crystal  system  method  remark  result
amorphous SiO2 surface with an OH density of 4.1 nm⁻²  reaction MoOF4 → MoOF3* + F* at a full inhibitor layer of (dimethylamino)trimethylsilane (bound by SiMe3(NMe2) + H* → SiC3H9* + C2H7N; 2.8 per nm²), in-plane cell area 1.45 nm², pressure of the gas 10 Pa  transition-state theory on r2SCAN+rVV10  not checked against measurements; a product has no bond to the surface, and might desorb; an unconfirmed saddle; one patch of a glass that a learned potential made; the product can fall back, so it assumes a further step that takes 1 s; the slab has a lower form; with estimated vibrations  log₁₀ of the net reaction rate per surface site (s⁻¹) at 250 °C, side reactions ignored -7.5; log₁₀ of the net reaction rate per surface site (s⁻¹) at 400 °C, side reactions ignored -8.9; log₁₀ of the net reaction rate per surface site (s⁻¹) at 550 °C, side reactions ignored -9.8
amorphous Al2O3 surface with an OH density of 7.2 nm⁻²  reaction [CHO2]* + MoO2Cl2 → Cl* + [CHO2]MoO2Cl* at a full inhibitor layer of HCOOH (bound by HCOOH + OH* → CHO2* + H2O; 4.5 per nm²), in-plane cell area 1.11 nm², pressure of the gas 10 Pa  transition-state theory on ωB97M-V//r2SCAN+rVV10  not checked against measurements; an unconfirmed saddle; one patch of a glass that a learned potential made; other bonds change too; the product can fall back, so it assumes a further step that takes 1 s; the slab has a lower form; with estimated vibrations  log₁₀ of the net reaction rate per surface site (s⁻¹) at 250 °C, side reactions ignored -7.7; log₁₀ of the net reaction rate per surface site (s⁻¹) at 400 °C, side reactions ignored -9.1; log₁₀ of the net reaction rate per surface site (s⁻¹) at 550 °C, side reactions ignored -10.0
amorphous HfO2 surface with an OH density of 6.7 nm⁻²  reaction O-H* + Hf(NMe2)4 → O-Hf(NMe2)3* + HNMe2 (Hf(NMe2)4 = tetrakis(dimethylamido)hafnium) at a full inhibitor layer of iodoethane (bound by EtI → C2H5* + I*; 1.7 per nm²), in-plane cell area 1.19 nm², pressure of the gas 10 Pa  transition-state theory on ωB97M-V//r2SCAN+rVV10  not checked against measurements; crowded by its periodic images; one patch of a glass that a learned potential made; other bonds change too; with estimated vibrations  log₁₀ of the net reaction rate per surface site (s⁻¹) at 150 °C, side reactions ignored 4.1; log₁₀ of the net reaction rate per surface site (s⁻¹) at 250 °C, side reactions ignored 4.1; log₁₀ of the net reaction rate per surface site (s⁻¹) at 350 °C, side reactions ignored 4.0
TiN (100), bare  reaction WCl5 → WCl4* + Cl* at a full inhibitor layer of aniline (bound by aniline → C6H6N* + ½ H2; 4.5 per nm²), in-plane cell area 1.78 nm², pressure of the gas 10 Pa  transition-state theory on rev-vdW-DF2//r2SCAN+rVV10  not checked against measurements; from a constrained structure, not a true saddle; its electronic state is in doubt; the adsorbed precursor is ionized, so this holds only at about one per cell; the product can fall back, so it assumes a further step that takes 1 s; the top may be a constrained point on the way into the layer; with estimated vibrations  log₁₀ of the net reaction rate per surface site (s⁻¹) at 250 °C, side reactions ignored -15.2; log₁₀ of the net reaction rate per surface site (s⁻¹) at 400 °C, side reactions ignored -15.2; log₁₀ of the net reaction rate per surface site (s⁻¹) at 550 °C, side reactions ignored -15.1